Calculated properties

## rhombohedral Co3VZr2 [R-3m, rhombohedral]
DFT-r2SCAN results
volume: 14.1 Å³ per atom

## SrGeF6 [Immm]
DFT-HSE06 results
volume: 18.7 Å³ per atom

## CaGa2Ge [P4/mmm]
DFT-r2SCAN results
volume: 20.0 Å³ per atom

## Sn2Ge2Si9C [Cm]
DFT-r2SCAN results
volume: 20.4 Å³ per atom